Calculated properties

free-standing (110)-oriented anatase TiO₂ film (I41/amd, 12 cation layers thick), each surface carrying 1 added HF per 25 Å² by r²SCAN+rVV10 (remark: not checked against measurements) → spacing between cation layers 1 and 2 (counted from the surface, mean of both faces) 1.188 Å, spacing between cation layers 2 and 3 (counted from the surface, mean of both faces) 1.414 Å, spacing between cation layers 3 and 4 (counted from the surface, mean of both faces) 1.277 Å, spacing between cation layers 4 and 5 (counted from the surface, mean of both faces) 1.378 Å, spacing between cation layers 5 and 6 (counted from the surface, mean of both faces) 1.296 Å, spacing between cation layers 6 and 7 (counted from the surface, mean of both faces) 1.370 Å
free-standing (100) slab of tetragonal (P42/nmc) Hf₀.₅Zr₀.₅O₂ with 8 cation layers, indices for lattice parameters 3.6, 3.6 and 5.2 Å, cation planes alternately Hf and Zr, ε_biaxial = -3%, pristine surfaces by r²SCAN+rVV10 (remark: not checked against measurements; the film left that phase as it relaxed, and what it became depends on the search) → spacing between cation layers 1 and 2 (counted from the surface, mean of both faces) 1.837 Å, spacing between cation layers 2 and 3 (counted from the surface, mean of both faces) 2.010 Å, spacing between cation layers 3 and 4 (counted from the surface, mean of both faces) 2.023 Å, spacing between cation layers 4 and 5 (counted from the surface, mean of both faces) 1.969 Å